crystal & symmetry & functional & remark & alloy formation enthalpy from the Pm-3m parent compounds BaSnO3 and SrSnO3 [meV atom⁻¹] \\
\hline
ordered Ba0.25Sr0.75SnO3 & No. 229 & PBE & doubtful: the cell and its end members may not have kept one structure & 1.667 \\